{"compound": "SnSi7", "space_group": "P3m1", "system": "+1% biaxial strain in the (0001) plane", "method": "GGA-PBEsol", "lattice parameter a [Å]": 3.955, "unit-cell edge length c [Å]": 12.96, "ρ [g/cm³]": 2.984, "mean NN distance [Å]": 2.389, "distance from tin to the closest atom in its first coordination shell [Å]": 2.512, "largest Sn–ligand distance in the first coordination shell [Å]": 2.591}
{"compound": "SnSi3O8", "space_group": "C2/m, No. 12", "method": "MACE-MPA-0 (machine-learned potential)", "average volume per atom [Å3/atom]": 9.1}